Simulation summary

Formula  Symmetry  Case  Theory  Remark  Result
ScAl2Si  I-4m2  (100) surface, 5.8 Å film  PET-MAD-S 1.6 (machine-learned potential)  -  surface formation energy 1.3 J/m^2
Mn2GeBr6  C2/m  -  r²SCAN+SOC  -  magnetization M 1.1 μB/atom
ZrNbW2N4  P-6m2  neutral W on the Nb site, 32-atom cell  DFT-r2SCAN  -  density of states within about 0.4 eV of the Fermi energy 0.301 states/eV per atom
(110) V9Mo2 surface  C2/m  7.9 Å film  DFT-r2SCAN  -  vacuum work function 4.1 eV
SrAgF4  I4/mcm  -  DFT-PBEsol  -  mean atomic volume 15 Å³ per atom
MgPd4Zn2Ga  P4/mmm  neutral Pd vacancy, 32-atom cell, from the pure elements  r²SCAN+rVV10  -  energy of formation 1.8 eV
GdOCl  P4/nmm  (100) surface, 3.9 Å film  HSE03  -  E_vac − E_VBM 7.8 eV
HfZr7V6Fe6W4  R3m  -  DFT-PBEsol  -  formation energy from the elements -0.1 eV atom⁻¹
Y7Ga3N2  P2/m  Hg atom occupying a Ga lattice site (12-fold site), 1 in 6  HISS  -  density of states within about 0.4 eV of the Fermi energy 0.267 states/eV per atom
Pt3Ag2  P1  Li atom occupying an Ag lattice site (site 3 of 4), 1 in 12  HSE12  -  density of states within about 0.4 eV of the Fermi energy 0.476 states/eV per atom
PdCuTe4  P2/m  neutral Pd vacancy, 24-atom cell, from the pure elements  MACE-MPA-0 (machine-learned potential)  doubtful: the cells may differ in a second way, such as a distortion that only some of them made, so their differences needn't come from the stated change  energy of formation 1.8 eV
CrRh5  P-62m  -  MACE-MPA-0 (machine-learned potential)  without LO-TO splitting  ω_max(Γ) 239 cm-1
Hf5Zr3In2Bi2  Imm2  -  SevenNet-0 (machine-learned potential)  doubtful: it relaxed to a cell whose proportions differ from the given one's by over 8%  mean atomic volume 23 Å³ per atom
YSc2N3  P2_1/m  neutral Y vacancy, 24-atom cell  DFT-HSE06  -  theoretical largest energy gap near the Fermi level 1.385 eV; theoretical gap between the highest occupied and lowest unoccupied levels 0.000 eV
HgIn4P4S  R3m  Ga atom occupying an In lattice site (site 2 of 4), 1 in 16  PET-OMAD-S (machine-learned potential)  -  ΔE_sub -0.3 eV
(110) zinc-blende cadmium(II) selenide surface  F-43m  4.3 Å film  DFT-r2SCAN  -  surface formation energy 0.3 J/m^2
Nb2NiPt  C2/m  -  PET-OMat-S (machine-learned potential)  -  mean atomic volume 16 Å³ per atom
MgLaZnIn2  I-4m2  neutral Mg vacancy, 25-atom cell  DFT-r2SCAN  -  density of states within about 0.4 eV of the Fermi energy 0.417 states/eV per atom
(110) CoPt4Ni surface  P4/mmm  3.8 Å film  DFT-HSE06  doubtful: the cells may be in different spin or electronic states, so their differences needn't come from the stated change  magnetization M 0.9 μB/atom
Fe2Pd4Se3S  Cm  -  PET-OMat-S (machine-learned potential)  -  formation energy from the elements -0.3 eV atom⁻¹
Zn2In3AlO8  R-3m  neutral O self-interstitial, 28-atom cell  HISS  -  theoretical largest energy gap near the Fermi level 4.029 eV; theoretical gap between the highest occupied and lowest unoccupied levels 4.029 eV
(001) Ni4Cu4Zn surface  I4/mmm  3.6 Å film  DFT-HSE06  doubtful: it includes the strain energy of another functional's geometry  surface formation energy 1.8 J/m^2
Y15TaIr12Au4  I4mm  -  DFT-r2SCAN  -  density of states within about 0.4 eV of the Fermi energy 0.523 states/eV per atom
AsOF  Cc  Ge atom occupying an As lattice site, 1 in 12  DFT-r2SCAN  doubtful: differences from other cells or methods may come from unequal k-meshes, smearings or other settings  largest single-site spin moment (m_max) 0.119 μB
IrCo4Pt  P-3m1  -  PET-OMat-S (machine-learned potential)  -  formation energy from the elements 0.0 eV atom⁻¹
Mg2IrAl3  P63/mmc  neutral Ir-on-Al antisite, 36-atom cell  DFT-HSE06  -  density of states within about 0.4 eV of the Fermi energy 0.332 states/eV per atom
Ga6P3As2Sb  Cm  Ge atom occupying an As lattice site (site 2 of 2), 1 in 6  DFT (LDA)  doubtful: it includes the strain energy of another functional's geometry  ΔE_sub 0.9 eV
(100) In5P2As3 surface  C2  4.7 Å film  DFT-PBEsol  -  E_vac − E_VBM 4.7 eV
chalcopyrite CdGeAs2  I-42d  -  DFT-PBEsol  -  theoretical gap between the highest occupied and lowest unoccupied levels 0.015 eV
(11-20) Nb2CSb surface  R-3m  8.2 Å film  DFT-r2SCAN  -  theoretical E_gap 0.0 eV
CsKCd2Sb2  P-3m1  In atom occupying a Cd lattice site, 1 in 8  DFT-r2SCAN  doubtful: the moment doesn't fit the electron count, so bands are partly filled on this k-mesh  theoretical gap between the highest occupied and lowest unoccupied levels 0.000 eV
Cu3Au-type Pt3In  -  W atom occupying an In lattice site, 1 in 8  AM05  -  density of states within about 0.4 eV of the Fermi energy 0.580 states/eV per atom